A neutral V_O center (site 5 of 5) in AgSe2O5 (P-1, #2) (32 atoms per supercell) was studied in r²SCAN+D3(BJ), where its net spin magnetic moment per cell equals 0.000 μ_B and its largest on-site spin moment equals 0.289 μ_B.
A Bi_Pt center in half-Heusler TiPtGe (F-43m, #216) (Bi doping level: 25%) was studied in TASK (remark: doubtful: the moment doesn't fit the electron count, so bands are partly filled on this k-mesh), where its net spin magnetic moment per cell equals 3.32 μ_B and its largest on-site spin moment equals 0.635 μ_B.
Within vdW-DF, an As_O center (site 1 of 4) in CaGe2O5 (Pbam, #55) (1 of 20 replaced) is found to have a net spin magnetic moment per cell of 1 μ_B and a largest on-site spin moment of 0.580 μ_B.
Within LDA, a Nb_Mo center in W2MoSe2Te4 (P-6m2, #187) (1 of 4 replaced) (remark: doubtful) is found to have a net spin magnetic moment per cell of 0.481 μ_B and a largest on-site spin moment of 0.070 μ_B.
A neutral Ti_i center in ZnTiF6 (Fm-3m, #225) (32 atoms per supercell) was studied in PBEsol+SOC, where its net spin magnetic moment per cell equals 3.998 μ_B, its largest on-site spin moment equals 1.628 μ_B and its maximum on-site orbital magnetic moment (absolute value) equals 0.098 μ_B.
A Nb_Sc center in thortveitite (Sc2Si2O7) (1 of 6 replaced) was studied in GGA-PBEsol, where its net spin magnetic moment per cell equals 2 μ_B and its largest on-site spin moment equals 1.084 μ_B.
Within r²SCAN+D4, As substituting for Te in Hg3Te2Cl2 (I213) (1 in 8) is found to have a net spin magnetic moment per cell of 1 μ_B and a largest on-site spin moment of 0.333 μ_B.
A neutral Te-on-Pd antisite (site 3 of 5) in CrPd14Te (P4/mmm) (32-atom cell) was studied in r²SCAN (remark: doubtful), where its net spin magnetic moment per cell equals 6.635 μ_B.
Within r²SCAN, a Mn_Ir center in Ir4Cu3O12 (Im-3, #204) (1 of 8 replaced) (remark: doubtful) is found to have a net spin magnetic moment per cell of 8.266 μ_B.
A Co_Fe center in CaFeGaO4 (Cmcm, #63) (1 of 6 replaced) was studied in r²SCAN, where its net spin magnetic moment per cell equals 1 μ_B and its largest on-site spin moment equals 3.830 μ_B.
An Ir_Co center in FeCoNi2B2 (Cm, #8) (1 of 6 replaced) was studied in GGA-PBEsol (remark: doubtful), where its net spin magnetic moment per cell equals 16.86 μ_B.
Within GGA-PBEsol, Pd substituting for Ge in orthorhombic MgGeN2 (Pna21) (1 in 8) is found to have a net spin magnetic moment per cell of 1.999 μ_B and a largest on-site spin moment of 0.762 μ_B.
An As_S center (site 3 of 5) in MgZn7S5Se3 (Cm, #8) (1 of 10 replaced) was studied in r²SCAN (remark: doubtful), where its net spin magnetic moment per cell equals 0.333 μ_B and its largest on-site spin moment equals 0.104 μ_B.
A neutral Ge-on-As antisite in Fr2GeAs2 (C2/c) (30-atom cell) was studied in r²SCAN, where its net spin magnetic moment per cell equals 1 μ_B and its largest on-site spin moment equals 0.287 μ_B.
Within r²SCAN+rVV10, In substituting for Cd in CdCr2SnO6 (R3) (1 in 4) is found to have a net spin magnetic moment per cell of 24.93 μ_B and a largest on-site spin moment of 3.018 μ_B.
Within GAM, a Mn_Mg center (site 1 of 2) in Mg2SiO4 (P-3m1, #164) (1 of 12 replaced) is found to have a net spin magnetic moment per cell of 5 μ_B and a largest on-site spin moment of 4.631 μ_B.